{"formula": "β-Si3N4(0001) functionalized with 6.0 NH2 and 6.0 NH per square nanometer", "case": "reaction N-H* + TiBr4 → N-TiBr3* + HBr (first ligand exchange), A_cell = 1.50 nm²", "xc": "HSE06-D3(BJ)//r2SCAN+rVV10", "remark": "r2SCAN+rVV10 missed its lab check on barriers; a lower path may exist", "ΔE‡ from an intermediate [eV]": 0.94, "transition state energy E_TS referenced to the non-interacting reactants [eV]": -0.38, "E_a,rev from an intermediate [eV]": 0.27, "overall barrier for reaction and desorption, taken as the largest uphill energy difference from any earlier to any later state [eV]": 1.00}